With r2SCAN, we obtain for HfMnZn4 in F-43m a net magnetic moment μ of 0.00 μB per atom.

Calculations on rhombohedral Y3Ni8In in R3m with r2SCAN yield an electron occupation of the 4d subshell per yttrium atom of 2.4, an Y 4d-band center vs. EF (occupied states) of -2.67 eV, an electron occupation of the 3d subshell per nickel atom of 8.9, a Ni 3d-band center vs. EF (occupied states) of -1.87 eV, an electron occupation of the 5s subshell per indium atom of 1.2 and an In 5s-band center vs. EF (occupied states) of -6.48 eV.

Calculations on rhombohedral Hf2PS in R3m with r2SCAN yield a Bader partial charge averaged over Hf sites of 1.66 e, a Bader partial charge averaged over P sites of -1.86 e and a Bader partial charge averaged over S sites of -1.47 e.

Calculations on Sc6AlSn2 in P-62m with r2SCAN yield an average Bader volume per Sc atom of 14.7 Å^3, an average Bader volume per Al atom of 38.9 Å^3 and an average Bader volume per Sn atom of 42.2 Å^3.

Calculations on monoclinic RbLiPuBr5 in C2/c with r2SCAN+rVV10 yield a shortest Li–Br distance of 2.50 Å, a shortest Pu–Br distance of 2.86 Å and a shortest Rb–Br distance of 3.35 Å.

Calculations on InAlS2 in C2/c with r2SCAN+rVV10 yield an elastic constant C44 of 9.4 GPa, an elastic constant C55 of 26.7 GPa, an elastic constant C66 of 13.5 GPa, an elastic constant C15 of -10.4 GPa, an elastic constant C25 of -6.7 GPa and an elastic constant C35 of -18.4 GPa.

With r2SCAN+rVV10, we obtain for monoclinic Pt2Bi2Te in P21/m a calculated Eg (with SOC) of 0.00 eV.

With r2SCAN, we obtain for monoclinic Pd3CuAs in P21/m a real part ε1 of the complex permittivity for 633 nm light of -4.8 and an optical dielectric constant (imaginary part, 633 nm) of 19.

With r2SCAN+rVV10, we obtain for monoclinic BaMgSiSe4 in P21/m a main component Vzz of the EFG tensor at Ba of -3.36 ×10²¹ V/m², a (Vxx − Vyy)/Vzz at the Ba site of 0.44, an absolute value of the nuclear quadrupole coupling constant of barium of 19.2 MHz, a position of the highest-frequency peak in the barium NQR spectrum of 9.90 MHz, a main component Vzz of the EFG tensor at Mg of -1.17 ×10²¹ V/m² and a (Vxx − Vyy)/Vzz at the Mg site of 0.65.

Calculations on orthorhombic CsZnScSe3 in Cmcm with r2SCAN+rVV10 shifted to the HSE06 gap yield a refractive index at 589 nm for light polarized along a of 2.65, a refractive index along the b axis at 589 nm of 2.41 and a RI at 589 nm (along c) of 2.64.

With r2SCAN, we obtain for SrRuO3 in P63/mmc a color coordinate L* of 47, a CIE a* of 6, a b* value of 3 and a C* of 7.

Calculations on hexagonal Mg3Ni2PdIn3 in P-62m with r2SCAN yield an ωp of 4.67 eV, a vF,rms of 5.93 ×10⁵ m/s, an interconnect figure of merit ρλ of 15.2 ×10⁻¹⁶ Ω m², a smallest principal plasma frequency of 4.21 eV, a ħω_p (max) of 4.88 eV and a ρ × λ (best axis) of 14.9 ×10⁻¹⁶ Ω m².